First-principles data

hexagonal Rh₂Al₅ (space group P6₃/mmc, #194) by DFT-r2SCAN -> electrons per atom (filled shells, Rh 4d) 8.5, band centre from the Fermi level (filled shells, Rh 4d) -3.56 eV, electrons per atom (filled shells, Al 3p) 2.1, band centre from the Fermi level (filled shells, Al 3p) -4.28 eV
tetragonal Ag₂Au₄In (space group I4/mmm, #139) by DFT-r2SCAN -> reflectance (450 nm) 61 %, reflectance (550 nm) 82 %, reflectance (633 nm) 85 %, reflectance (650 nm) 85 %
tetragonal ordered Ba₀.₈Ca₀.₂Mg (space group P4/mmm, #123) by DFT-r2SCAN -> resistivity times mean free path along worst axis 25.6 ×10⁻¹⁶ Ω m²
orthorhombic CsIn₂Sn₂Br₇ (space group Imm2, #44) by r2SCAN+rVV10 -> volume 37 Å³ per atom
VP3O9 (space group P212121) by r2SCAN+U -> hole mass (along c) 26 m_e
C8H3ClO3 (space group P-1) by r2SCAN+rVV10 -> electron density of states mass 8.7 m_e, effective density of conduction states at 300 K 6.5e+20 per cm³, distance to the next conduction band 0.00 eV, hole mass 4.8 m_e, hole density of states mass 6.6 m_e, effective density of valence states at 300 K 4.3e+20 per cm³
tetragonal Sc₃PtAu₂ (space group P4/mmm, #123) by DFT-r2SCAN -> reflectance (450 nm) 22 %, reflectance (550 nm) 36 %, reflectance (633 nm) 55 %, reflectance (650 nm) 58 %
tetragonal Mo₂Ir₃Zn (space group P4/mmm, #123) by DFT-r2SCAN -> states at Fermi level with spin-orbit coupling 0.53 per eV per atom
tetragonal ScCr₂Ga₄ (space group I4/mmm, #139) by DFT-r2SCAN -> quadrupole coupling size (Cr) 6.52 MHz, highest NQR line (Cr) 3.26 MHz, field gradient Vzz (Ga) 3.68 ×10²¹ V/m², field gradient's asymmetry (Ga) 0.61, quadrupole coupling size (Ga) 15.2 MHz, highest NQR line (Ga) 8.08 MHz
tetragonal V₁₄MoAl (space group P4/mmm, #123) by DFT-r2SCAN -> shear modulus 36.0 GPa, Young's modulus 99.8 GPa, Poisson ratio 0.39, density 6.42 g/cm³, hydrostatic bulk modulus 145 GPa, universal anisotropy index 1.4
triclinic Zn₄Al₃ (space group P1̄, #2) by DFT-r2SCAN -> resistivity times mean free path along worst axis 7.35 ×10⁻¹⁶ Ω m²
monoclinic Ca₂ZnRhO₆ (space group C2/m, #12) by DFT-r2SCAN -> distance to the next valence band of its spin 0.19 eV
monoclinic Ba₂Pd₂In (space group C2/c, #15) by DFT-r2SCAN -> reflectance (450 nm) 45 %, reflectance (550 nm) 49 %, reflectance (633 nm) 56 %, reflectance (650 nm) 57 %
Hg2RuBr8 (space group P-1) by r2SCAN+rVV10 -> formation energy -0.4 eV per atom
tetragonal Hf₂Pd₉Cu (space group P4/mmm, #123) by DFT-r2SCAN -> mean interband ε2 from 800 to 2500 nm 24
ZrMn5Al (space group Pnma) by DFT-r2SCAN -> quadrupole coupling size (Al) 3.44 MHz, highest NQR line (Al) 0.974 MHz